clean Si(100)-p(2×2) with buckled dimers, gain peak (mostly the C-H stretch of CH3 bonded to N) in the infrared difference spectrum (after less before, reacting groups only, field normal to the surface, 20 cm-1 line width) of the step HfCp(NMe2)3 → Hf(C5H5)(NMe2)2* + NMe2*, 1.2 nm² cell
functional: r2SCAN+rVV10
remark: not checked against measurements; the product may have lower forms
infrared intensity gained (per cell, as that of one line of the same height): 27 km/mol